First-principles data

| crystal | case | theory | remark | E_seg vs. substitutional solute in bulk Cu (E_seg < 0: segregation favored) [eV] |
|---|---|---|---|---|
| W-doped Σ27(115)[1-10] STGB in fcc Cu | solute on the Cu site 0.3 Å away from the interface plane, boundary area of 1.00 nm² per solute atom | r2SCAN | this method missed its lab check | 0.00 |